[r2SCAN+rVV10] monoclinic C26H19N3O6 [C2]: nearest neighbours (H–O) = 1.05 Å, nearest neighbours (C–H) = 1.08 Å, nearest neighbours (C–O) = 1.21 Å, nearest neighbours (C–N) = 1.34 Å, nearest neighbours (C–C) = 1.38 Å
[r2SCAN+U] RbWF6 [P-1]: nearest neighbours (W–F) = 1.89 Å, nearest neighbours (Rb–F) = 2.94 Å